DFT results

1. cubic perovskite SrSnO₃, -1% uniaxial strain parallel to [111]: DFT (PBEsol) theoretical band gap 1.38 eV [experiment: unstrained SrSnO3 (perovskite, Pnma): optical gap 4.06 eV]